Task: estimate the harmonic transition-state theory on rev-vdW-DF2 result for the surface reaction SiH3Cl_ad → SiH2Cl_ad + H_ad on Si-terminated NbSi2(10-12) in the presence of 9.1 coadsorbed Cl per nm² (1.53 nm² of surface per periodic cell) (remark: this method missed its lab check on clean surfaces' barriers; the surface itself rearranges; the layer rearranges into a lower form than its reference; an adsorbed state may be short-lived; the layer has a lower arrangement that the search missed; counts from the reactant's rearranged layer; the top may be too high, as its layer is in a higher form than the reactant's; the search may have missed a lower arrangement of the layer; may include a further rebuilding of the surface; the barrier may be far too high, as the top wasn't joined to the reactant; no saddle, as the path falls straight to the products).
Answer: log10 of the forward rate constant in s⁻¹ (200 °C) 4.0, log10 of the forward rate constant in s⁻¹ (300 °C) 5.0 and log10 of the forward rate constant in s⁻¹ (400 °C) 5.7

Q: What does HSE give for As on Si's site next to Cl on C's site in 4H-SiC (P63mc) (4H polytype, charge +1, spin 1/2, on the hexagonal site of C and the hexagonal site of Si, about Cs symmetry, nucleus: As with 3 C at 1.91 Å and 3 Si at 2.51 Å, part of the defect, 4.23 Å from the atom with the most spin) (remark: rough, as it's sensitive to the k-mesh; the isotropic part lacks core polarization; in a test radical the isotropic part was over 25% off the all-electron value)?
A: The isotropic ⁷⁵As hyperfine coupling a is 8.20 MHz and the axial ⁷⁵As hyperfine coupling b (A∥ = a + 2b) is 0.12 MHz.

Task: estimate the PBEsol on HSE06 geometries result for substitutional N neighboring substitutional Sn in cubic diamond (C) (charge 0, spin 1/2, about Cs symmetry, nucleus: N with 2 C at 1.41 Å and 1 Sn at 1.85 Å, part of the defect, 2.01 Å from the atom with the most spin).
Answer: isotropic ¹⁴N hyperfine coupling a 123 MHz, axial ¹⁴N hyperfine coupling b (A∥ = a + 2b) 9.54 MHz, quadrupole coupling eQVzz/h of ¹⁴N 3.68 MHz and net spin on the atom (in its Voronoi cell) 0.191 electrons

Task: estimate the HSE result for Ru on In's site in InAl3P4 (P-43m) (an ordered alloy) (remark: less sure for a partly filled d or f shell; the host's gap may be too narrow).
Answer: transition level above valence band (+1/0) 1.08 eV, transition level below conduction band (+1/0) 1.33 eV, transition level above valence band (0/-1) 1.70 eV and transition level below conduction band (0/-1) 0.70 eV

Q: What does DD-PBE0 on HSE06 geometries give for substitutional Lu on the Hf site neighboring substitutional Sn on the Hf site in monoclinic HfO2 (charge +1, spin 1, about C1 symmetry, nucleus: O with 3 Hf at 2.14 to 2.21 Å and 1 O at 2.26 Å, 4.52 Å from the atom with the most spin)?
A: The isotropic ¹⁷O hyperfine coupling a is -25.8 MHz, the axial ¹⁷O hyperfine coupling b (A∥ = a + 2b) is -46.9 MHz, the quadrupole coupling eQVzz/h of ¹⁷O is -9.69 MHz and the net spin on the atom (in its Voronoi cell) is 0.586 electrons.

Q: What does HSE06 on r2SCAN geometries give for a Ga atom (bonded to 4 O; 2.58 Å from the defect) at interstitial H (charge +1; as a hydroxyl; nearest metals Zn at 2.5 Å, Ga at 2.5 Å, Ga at 2.5 Å, Ga at 2.6 Å and Zn at 2.8 Å) in amorphous oxide of Ga and Zn in the atomic ratio 1:1 (remark: such values missed their lab check; a learned potential made the glass; includes a lasting rearrangement of the glass)?
A: The quadrupole coupling C_Q of ⁷¹Ga is 9.4 MHz.

Task: estimate the HSE06 on r2SCAN geometries result for an In atom (bonded to 5 O at 2.07 to 2.13 Å) in amorphous oxide of In and Ga in the atomic ratio 2:1 (defect-free, melt-quenched sample 8) (remark: such values missed their lab check, which had only other elements; a learned potential made the glass; the sign means little, as η is near 1).
Answer: quadrupole coupling C_Q of ¹¹⁵In 156 MHz

Task: estimate the transition-state theory on ωB97M-V//r2SCAN+rVV10 result for the reaction O-H* + O-SnCl3* → (O)2SnCl2* + HCl (later ligand exchange; following O-H* + SnCl4 → O-SnCl3* + HCl; the grafted Sn is bonded to one O and one OH of the surface) on hydroxylated rutile SnO2 (110) surface with terminal and bridging OH densities of 4.7 and 4.7 nm⁻² respectively (cell cross-section 1.29 nm² parallel to the surface) (remark: r2SCAN+rVV10 missed its lab check on barriers; sensitive to the slab's thickness; the products lie above the transition state).
Answer: log10 of the rate constant of crossing the barrier in s⁻¹ (100 °C) -1.2, log10 of the rate constant of crossing the barrier in s⁻¹ (200 °C) 1.7, log10 of the rate constant of crossing the barrier in s⁻¹ (300 °C) 3.6 and log10 of the rate constant of crossing the barrier in s⁻¹ (400 °C) 5.0

Task: estimate the r2SCAN+rVV10 with HSE06 band edges result for interstitial K in zinc-blende CdTe (F-43m) (in the growth that favours it most, with chemical potentials relative to the elements of -1.55 eV for K) (remark: a lower state may be missing; not checked against measurements).
Answer: formation energy with Fermi level at valence band top (charge +1) 0.03 eV and formation energy with Fermi level in mid gap 0.81 eV

Task: estimate the r²SCAN result for substitutional Te on the As site neighboring a Ga monovacancy in zinc-blende GaAs (most stable geometry for each charge state).
Answer: relaxation volume (charge -2, Fermi level at the valence band top) -4.8 Å³, relaxation volume (charge -2, Fermi level at the conduction band bottom) -40.2 Å³, slope of the formation energy with tensile biaxial strain in the (001) plane (charge -2, Fermi level at the valence band top) 25 meV/%, slope of the formation energy with tensile strain under uniaxial stress along [110] (charge -2, Fermi level at the valence band top, minimum over orientations) 7 meV/% and slope of the formation energy with tensile strain under uniaxial stress along [110] (charge -2, Fermi level at the valence band top, maximum over orientations) 18 meV/%

Q: What does HSE06 on r2SCAN geometries give for an O atom (bonded to 4 Zn at 1.91 to 2.05 Å) in amorphous oxide of Ga and Zn in the atomic ratio 1:5 (defect-free, melt-quenched sample 7) (remark: such values missed their lab check; a learned potential made the glass)?
A: The quadrupole coupling C_Q of ¹⁷O is -2.18 MHz.

Task: estimate the r²SCAN result for Li on Zn's site next to N on O's site in InGaZnO4 (P2/m) (with its cations ordered, on the O site with 2 Ga + 2 Zn neighbours at a mean 1.99 Å, net spin 1 μB at charge +3 and 2 μB at charge +2, in a metastable form at charge +2) (remark: one charge is never the lowest (negative U); this method missed its lab check).
Answer: transition level above valence band (+3/+2) 1.43 eV and transition level below conduction band (+3/+2) 0.36 eV

Task: estimate the r2SCAN ΔSCF on r2SCAN+rVV10 geometries result for a surface Ni atom (bonded to 6 Si, and to Ru of the adsorbate; 1.3 Å below the adsorbate-free surface's top heavy atom) beside intact adsorbed RuCp2 on clean NiSi(010) (Pnma setting, b the shortest axis) (adsorption density 0.89 nm⁻²) (remark: its lab check passed, but had no case like this; the thin slab distorts; the surface is metastable, as it has a lower form; partly dissociated, with a bond stretched by over 18%).
Answer: core-level Ni 2p3/2 binding-energy shift (relative to the substrate's own line) -0.36 eV, initial-state part of the Ni 2p3/2 shift (relative to the substrate's own line) -0.26 eV and final-state (screening) part of the Ni 2p3/2 shift (relative to the substrate's own line) -0.10 eV

Q: What does DD-PBE0 on HSE06 geometries give for substitutional B on the Si site neighboring substitutional N on the O site in zircon-type HfSiO4 (charge +3, spin 1/2, about C1 symmetry, nucleus: Hf with 8 O at 2.00 to 2.43 Å, 3.32 Å from the atom with the most spin)?
A: The net spin on the atom (in its Voronoi cell) is 0.014 electrons.

Task: estimate the HSE06//r2SCAN+rVV10 result for the removal of one surface atom as GeO(g) on O adsorbed at 1.6 per nm² on Ge(100)-(2×1) with one H terminating each dimer atom (simulation cell with a 1.28 nm² cross-section parallel to the surface) (remark: not checked against measurements; a rebuilt layer, which a real surface needn't reach; an upper bound).
Answer: removal energy (at the easiest site found, with any ligands taken from the surface) 3.73 eV

Task: estimate the GGA-PBEsol result for the band of the antisymmetric C-H stretch of CH2 bonded to C and Ir (one mode per cell) at the reacting site after the step Ru(EtCp)2 → C14H17Ru* + H* (Ru(EtCp)2 dissociates at a C-H bond of an ethyl's CH3) on pristine Ir(111) (cell covering 1.0 square nanometres) (remark: such values missed their lab check in r2SCAN+rVV10; the product may have lower forms).
Answer: harmonic wavenumber 2964 cm-1

Task: estimate the RPBE on rescaled r2SCAN geometries result for an isolated [110] nanowire with a diameter of 1.49 nm, made of cubic AuAl2 (Fm-3m) (41 atoms per unit cell, composition Al27Au14) (remark: not checked against measurements; partly reconstructed from the ideal cut).
Answer: excess energy over the bulk crystal (0 K, surplus atoms referred to Au metal) 0.308 eV/atom and excess energy per nominal surface area (0 K, surplus atoms referred to Au metal) 0.99 J/m²

Q: What does PBEsol ΔSCF on r2SCAN+rVV10 geometries give for a C atom (in C6H18N3Zr; bonded to 3 H and N; one of 6 alike) of the adsorbed product of the step O-H* + Zr(NMe2)4 → O-Zr(NMe2)3* + HNMe2 on wurtzite ZnO(10-10) hydroxylated to 3.0 terminal and 3.0 bridging OH plus 3.0 adsorbed H2O per nm² (adsorption density 0.75 nm⁻²) (remark: its lab check passed, but had no case like this; the product may have lower forms)?
A: The core-level C 1s binding energy (from the vacuum level of the adsorbate-free surface, calibrated to one measured line) is 289.88 eV.

Task: estimate the r2SCAN on HSE06 geometries result for substitutional Mn on the Ga site neighboring substitutional S on the N site in wurtzite GaN (P63mc) (charge 0, spin 5/2, about Cs symmetry, nucleus: Ga with 4 N at 1.90 to 1.96 Å, 3.22 Å from the atom with the most spin, mean of 2 alike).
Answer: quadrupole coupling eQVzz/h of ⁶⁹Ga -11.5 MHz and net spin on the atom (in its Voronoi cell) 0.012 electrons

Q: What does PBEsol at r2SCAN's lattice give for substitutional O on the N site neighboring substitutional Zr on the Al site in wurtzite AlN (P63mc) (charge state -1, Cs symmetry)?
A: The mean distance from O to 2 Al neighbours (for the defect's O) is 1.785 Å.

Q: What does optB88-vdW//rev-vdW-DF2 give for the reaction CHCHN* → C2H2* + N* on Al-terminated Ni2Al3(10-11) (remark: not checked against measurements)?
A: The reaction energy (each species adsorbed separately) is -1.18 eV.

Q: What does ωB97M-V/SMD//B3LYP-D4 with 12 explicit outer waters give for the binding of neutral H3PO4 to [Sb(H2PO4)(OH)2(H2O)2] in water yielding [Sb(H2PO4)2(OH)(H2O)] and 2 H2O (ligand, in any protonation state: phosphate) (remark: not checked against measurements, and ωB97M-V/SMD's mean absolute error on binding constants is 2.5 log units)?
A: The log10 of the equilibrium constant at 25 °C is 2.4 and the standard Gibbs energy of reaction at 25 °C is -13.7 kJ/mol.

Task: estimate the r2SCAN molecular dynamics result for one impact of a neutral 5 eV F atom on amorphous SiO2 with 1.4 free OH per nm² (incident along the normal, on a line that passes 0.34 Å from O 0.6 Å below the top and 1.46 Å from Si 1.2 Å below the top, slab at 0 K, depths below the host's highest atom, negative above it) (remark: the total energy wasn't well conserved; one trajectory, not a mean; a learned potential made the glass).
Answer: gain in potential energy (at 87.7 fs) 1.46 eV, gain in potential energy (at 120.3 fs) 1.49 eV, gain in potential energy (at 160.6 fs) 1.04 eV and gain in potential energy (at 199.6 fs) 0.43 eV

Q: What does GGA-PBEsol give for the band of the twist of NH2 bonded to Hf and N (mixed with the rock of NH2 bonded to Hf and N; bend of NH bonded to Hf and N; one mode per cell) at the reacting site after the step N-HfCl3* + N2H4 → N-HfCl2(NHNH2)* + HCl (earlier: HfCl4 binds at N-H and loses Cl as HCl) on β-Si3N4(0001) with 6.0 NH2/nm² and 6.0 NH/nm² (cell covering 1.5 square nanometres) (remark: such values missed their lab check in r2SCAN+rVV10; the product may have lower forms)?
A: The harmonic wavenumber is 1125 cm-1.